r²SCAN gives V_O defect in the interface region of a-Al₂O₃ on a-InGa₃Zn₂O₈ (a-InGa₃Zn₂O₈ side, 1.1 Å from interface 1, local coordination 2 Ga + 1 In) (remark: one site in one model; shallow levels aren't counted; a lower structure may be missing) a q for E_VBM ≤ E_F ≤ E_CBM in a-InGa₃Zn₂O₈ of 2 e.